When monoclinic MnSnVO6 (space group P21/c, #14) is calculated with r2SCAN+U+rVV10, the theoretical min. direct gap is 0.94 eV. We ran r²SCAN on trigonal CaZnSn2 (space group P3m1, #156) and found that its atomic volume is 26.6 Å^3/atom. When orthorhombic Be3B2C (space group Pnma, #62) is calculated with diffusion Monte Carlo on cohesion (with LDA's fixed nodes), the atomisation energy per atom calculated with diffusion QMC is 4.97 eV atom⁻¹. In the lab, B2O3 (phase not stated) shows a mean surface energy of 0.096 J/m² (solid). When orthorhombic B2O3(010) surface (space group Pbcn, #60) is calculated with r²SCAN, the γ_surf is 0.63 J m-2. We ran r2SCAN+rVV10 on SnMo2O7 (space group P2/c) and found that its formation energy from the elements is -1.98 eV atom⁻¹. We ran r2SCAN+rVV10 on cubic CuSe (space group F-43m, #216) and found that its magnetic moment is 0.00 Bohr magnetons per atom. When tetragonal Sc2PtAl (space group P4/mmm, #123) is calculated with r²SCAN, the shear modulus G is 51 GPa and the Young's modulus (Y) is 133 GPa. When tetragonal Li3MnC (space group P4/nmm, #129) is calculated with r²SCAN, the atomic volume is 12.6 Å^3/atom.